Calculated properties

Q: What does hybrid DFT (HSE06) give for Bi2SnHg in Fm-3m?
A: The density of states within about 0.2 eV of the Fermi level is 0.473 states/eV per atom and the mean Fermi velocity is 10.70 10⁵ m/s.

Q: What does DFT (PBEsol) give for HgPb2Se2Cl2 in C2/m?
A: The electron effective mass is 0.44 m_e.

Task: estimate the rMS-RPBEl result for PtCaSb2 in P4/nmm.
Answer: calculated band gap 0.00 eV

Q: What does HSEsol give for CoPtAs in F-43m?
A: The density of states within about 0.2 eV of the Fermi level is 0.423 states/eV per atom, the spin polarisation near the Fermi level is -8.83 % and the largest spin moment on one atom is 1.691 μB.

Task: estimate the DFT-LDA result for VP2S6 in R3.
Answer: density of states within about 0.2 eV of the Fermi level 0.587 states/eV per atom, spin polarisation near the Fermi level 99.99 % and largest spin moment on one atom 1.036 μB

Q: What does SevenNet-l3i5 (machine-learned potential) give for IrBaGeO6 in P312?
A: The volume is 15.0 Å³/atom.

Q: What does DFT (r2SCAN) give for MoSi3C4 in Fmm2 (Aem2 configuration)?
A: The density of states within about 0.4 eV of the Fermi level is 0.133 states/eV per atom, the spin polarisation near the Fermi level is 84.68 % and the largest spin moment on one atom is 1.561 μB.

Q: What does DFT-LDA give for Pb2NaF5 in I4/mmm?
A: The electron effective mass is 0.65 m_e.